HSE06 gives CrPSe4 in #12 a largest spin moment on one atom of 3.170 μB.
r2SCAN gives cubic perovskite SrCrO3 in Pm-3m a largest spin moment on one atom of 1.660 μB. As measured, SrCrO3 (tetragonal perovskite, P4/mmm) has an ordered moment of 0.8 μB (for Cr, minority tetragonal phase).
rev-vdW-DF2 predicts that NiTiCl6 in R3 has a largest spin moment on one atom of 1.388 μB.
LDA predicts that an atomically thin sheet of CoC2N2S2 in #12 (1 layer) has a largest spin moment on one atom of 0.800 μB.